Simulation summary

r²SCAN+rVV10 gives the reaction Si-O + HBr → Si-Br + H-O of one molecule with one Si-O bond in organosilicate glass (SiCOH) with CH3/Si = 2/3 (Si27C18O45H54 model) (state: TS, site: one bond picked for low ETS, r = 1.65 Å, attacked Si coordination: 3 O + 1 C, leaving O coordination: 2 Si at 127° to the bond) (remark: the glass is a bond-switching model) an attacked-Si Bader charge of 2.99 e, a net atomic charge of the leaving O from Bader analysis of -1.52 e, a net atomic charge of the molecule's Br from Bader analysis of -0.66 e and a net Bader charge on the transferring H of 0.65 e. HSE06-D3(BJ)//r²SCAN+rVV10 gives the reaction GeH4(g) → GeH3* + H* (dissociative adsorption) at two neighbouring rebonded atoms at a step's foot (bare Si and bare Si) on clean Si(001)-2x1, rebonded SB-stepped (4.73 nm² surface cell) (remark: r2SCAN+rVV10 missed its lab check on barriers; the steps were kept buckled, though a level form with spins is lower in some methods) an ETS relative to separated reactants of -0.38 eV. B3LYP-D4/C-PCM gives the second intermediate in the aqueous cleavage of the Si-O bond of Si(OSiH3)(OH)2-OSiH3 (a cluster model of SiO2) by water (helped by F⁻) (3 further explicit waters, etchant at 1 mol/L, associative path; at this point: adduct) a r(Si–O_leaving) of 1.764 Å. ωB97M-V//r²SCAN+rVV10 gives the reaction NH2* + H* → NH3(g) (recombinative desorption) at two neighbouring top atoms (Ga-NH2 and Ga-H) on otherwise hydrogen-covered (0001) face of GaN subjected to −3.0% strain parallel to the surface (H on 3 of every 4 surface atoms, 0.99 nm² slab cell) (remark: not checked against measurements; the surface rearranged as it relaxed) a ΔE to the non-interacting products (reaction energy) of 3.25 eV, an E_rxn, adsorbed final state, no desorption of 1.45 eV and an energy of desorption of the gaseous product of 1.80 eV. CCSD(T)//ωB97X-D3(BJ) predicts that the gas-phase dissociative electron attachment e⁻ + InMe2(GeH3) → InMe2⁻ + GeH3 (remark: not checked against measurements) has a thermodynamic energy threshold E_thr at 0 K of 1.32 eV. r²SCAN+rVV10//rev-vdW-DF2 gives the reaction SiBr* + H* → HBr* + Si* on Mo(321) (remark: the same calculation in rev-vdW-DF2 missed its lab check; probably too high; only an estimate, as no saddle converged) an activation barrier with respect to the separately adsorbed reactants of 2.23 eV. r²SCAN ΔSCF on HSE06 geometries predicts that a C atom (bonded to 3 Si at 1.78 to 1.79 Å; 2.1 Å from the defect's centre; 3.1 Å into the 4H-SiC from the interface at the C face (000-1) of 4H-SiC) at a Si vacancy (charge -3; spin moment 1 μB; 3.9 Å into the 4H-SiC from the interface at the C face (000-1) of 4H-SiC) in a stack of 4H-SiC with SiO2 films on its polar faces (model 4) (remark: atoms' shifts narrowly missed their lab check; one small model of the interface; the mean of any spin-split line) has a C 1s binding energy shift with respect to the average in the interior of defect-free 4H-SiC of -2.88 eV. transition-state theory with Eckart tunneling on PBE0-D3(BJ)//ωB97X-D3(BJ) predicts that the gas-phase reaction HF + SiH(NH2)3 → H2 + SiF(NH2)3 (second reactant: a molecular model of a hydride on nitride; surface modeled: silicon nitride) (remark: not checked against measurements) has a log10 k at 100 °C (high-pressure limit, k in cm³ molecule⁻¹ s⁻¹) of -24.3, a log10 k at 200 °C (high-pressure limit, k in cm³ molecule⁻¹ s⁻¹) of -22.1, a log10 k at 300 °C (high-pressure limit, k in cm³ molecule⁻¹ s⁻¹) of -20.7 and a log10 k at 400 °C (high-pressure limit, k in cm³ molecule⁻¹ s⁻¹) of -19.6.